AgCuO2 (P6_3/mmc, no. 194) / r2SCAN meta-GGA / electron density of states mass: 2.8 m_e / effective density of conduction states at 300 K: 1.2e+20 per cm³ / distance to the next conduction band of its spin: 1.14 eV / hole mass: 0.66 m_e / hole density of states mass: 2.2 m_e / effective density of valence states at 300 K: 8.2e+19 per cm³
K2MoO4 (C2/m) / r2SCAN meta-GGA / electron density of states mass: 4.6 m_e / effective density of conduction states at 300 K: 2.4e+20 per cm³ / distance to the next conduction band: 0.09 eV / hole mass: 4.1 m_e / hole density of states mass: 3.7 m_e / effective density of valence states at 300 K: 1.8e+20 per cm³
PSI (P2_12_12_1, no. 19) / r2SCAN+rVV10 / electron density of states mass: 4.9 m_e / effective density of conduction states at 300 K: 2.8e+20 per cm³ / distance to the next conduction band: 0.00 eV / hole mass: 1.6 m_e / hole density of states mass: 3.1 m_e / effective density of valence states at 300 K: 1.4e+20 per cm³
SrCu(SeO3)2 (C2/c, no. 15) / r2SCAN meta-GGA / electron density of states mass: 18 m_e / effective density of conduction states at 300 K: 1.9e+21 per cm³ / distance to the next conduction band of its spin: 0.00 eV / hole mass: 48 m_e / hole density of states mass: 15 m_e / effective density of valence states at 300 K: 1.5e+21 per cm³
K2GeSe3 (C2/m, no. 12) / r2SCAN+rVV10 / electron density of states mass: 0.96 m_e / effective density of conduction states at 300 K: 2.3e+19 per cm³ / distance to the next conduction band: 0.88 eV / hole mass: 1.4 m_e / hole density of states mass: 2.9 m_e / effective density of valence states at 300 K: 1.2e+20 per cm³
LiCa4B3N6 (Im-3m, no. 229) / r2SCAN meta-GGA / electron density of states mass: 0.43 m_e / effective density of conduction states at 300 K: 7e+18 per cm³ / distance to the next conduction band: 0.89 eV / hole mass: 0.86 m_e / hole density of states mass: 1.8 m_e / effective density of valence states at 300 K: 5.8e+19 per cm³
C2H5N5 (P21/c) / r2SCAN+rVV10 / electron density of states mass: 1.9 m_e / effective density of conduction states at 300 K: 6.7e+19 per cm³ / distance to the next conduction band: 0.03 eV / hole mass: 7.6 m_e / hole density of states mass: 13 m_e / effective density of valence states at 300 K: 1.2e+21 per cm³
C5H4BrNO (Pna21) / r2SCAN+rVV10 / electron density of states mass: 6.9 m_e / effective density of conduction states at 300 K: 4.5e+20 per cm³ / distance to the next conduction band: 0.00 eV / hole mass: 28 m_e / hole density of states mass: 25 m_e / effective density of valence states at 300 K: 3.1e+21 per cm³
Rb2KPbF8 (P2/m, no. 10) / r2SCAN meta-GGA / electron density of states mass: 10 m_e / effective density of conduction states at 300 K: 8e+20 per cm³ / distance to the next conduction band of its spin: 2.03 eV / distance to the conduction bottom of the other spin: 2.05 eV / hole mass: 32 m_e / hole density of states mass: 14 m_e
C14H13BrN2O2S (P-1, no. 2) / r2SCAN+rVV10 / electron density of states mass: 6.0 m_e / effective density of conduction states at 300 K: 3.7e+20 per cm³ / distance to the next conduction band: 0.04 eV / hole mass: 10 m_e / hole density of states mass: 9.3 m_e / effective density of valence states at 300 K: 7.1e+20 per cm³
Fr2NiCl4 (I4/mmm) / r2SCAN+U+rVV10 / electron density of states mass: 5.1 m_e / effective density of conduction states at 300 K: 2.9e+20 per cm³ / distance to the next conduction band of its spin: 0.28 eV / hole mass: 3.8 m_e / hole density of states mass: 10 m_e / effective density of valence states at 300 K: 8.1e+20 per cm³
RbGa3 (I-4m2, no. 119) / r2SCAN meta-GGA / electron density of states mass: 1.5 m_e / effective density of conduction states at 300 K: 4.6e+19 per cm³ / distance to the next conduction band: 0.34 eV / hole mass: 0.24 m_e / hole density of states mass: 2.0 m_e / effective density of valence states at 300 K: 7.2e+19 per cm³